{"formula": "IrO2", "sg": "P42/mnm", "case": "neutral O interstitial, 24-atom cell, O-rich", "xc": "DFT-r2SCAN", "formation enthalpy [eV]": 3.56}
{"formula": "TaV2", "sg": "I41/amd, No. 141", "case": "at a (001) biaxial strain of -1.5%", "xc": "DFT-PBEsol", "remark": "doubtful: the average over energy may be far from the value at the Fermi level itself, and can even change the other way", "density of states within about 0.4 eV of the Fermi energy [states/eV per atom]": 0.992}
{"formula": "HfZrTiGeO8", "sg": "Pmmm, No. 47", "xc": "MACE-MPA-0 (machine-learned potential)", "atomic volume [Å^3/atom]": 11.6}
{"formula": "NiSi", "case": "(001) thin film, ca. 9 Å thick", "xc": "DFT-r2SCAN", "density of states within about 0.2 eV of the Fermi energy [states/eV per atom]": 0.282}
{"formula": "MnB2", "sg": "P6/mmm, No. 191", "case": "molybdenum-on-manganese substitution (Mo_{Mn}), 1-in-8 replacement", "xc": "DFT-r2SCAN", "density of states within about 0.4 eV of the Fermi energy [states/eV per atom]": 0.200, "spin polarisation in the vicinity of the Fermi level [%]": -28.56, "total spin moment per cell [Bohr magnetons]": 0.902, "maximum local spin moment [Bohr magnetons]": 3.054}
{"formula": "Sn4GeSeTe4", "sg": "R3m, No. 160", "case": "(11-20) surface plane, slab thickness = 8.8 Å", "xc": "DFT-HSE06", "electron affinity χ [eV]": 3.86}
{"formula": "δ′-NbN", "sg": "P63/mmc, No. 194", "case": "(10-10) surface plane, slab thickness = 7.8 Å", "xc": "DFT-PBE", "WF [eV]": 3.62, "experiment": "NbN (phase not stated): work function = 3.92 eV"}
{"formula": "NaMnO2", "sg": "P-1, No. 2", "case": "neutral manganese-site vacancy (V_{Mn}), vs. pure elements, 32 atoms/cell", "xc": "WC", "remark": "doubtful: it includes the strain energy of another functional's geometry", "formation enthalpy [eV]": 2.85}
{"formula": "chalcopyrite-type ZnGeP2", "xc": "optB86b-vdW", "remark": "doubtful: it includes the strain energy of another functional's geometry", "formation energy [eV atom⁻¹]": -0.21, "experiment": "formation enthalpy = -96.7 kJ/mol, or -0.251 eV/atom"}
{"formula": "InAl3O6", "sg": "R3, No. 146", "case": "nitrogen-on-oxygen substitution (N_{O}) (4-fold site), x_N = 16.7%", "xc": "DFT-HSE06", "remark": "doubtful", "computed maximum gap around the Fermi energy [eV]": 2.175}
{"formula": "WMoS4", "sg": "Cm, No. 8", "case": "isolated sheet, 2-layer-thick film", "xc": "r²SCAN+D3(BJ)", "remark": "doubtful", "electron affinity χ [eV]": 4.24}
{"formula": "TiSb2", "sg": "I4/mcm, No. 140", "case": "(101) surface plane, slab thickness = 6.5 Å", "xc": "DFT (LDA)", "density of states within about 0.2 eV of the Fermi energy [states/eV per atom]": 0.630}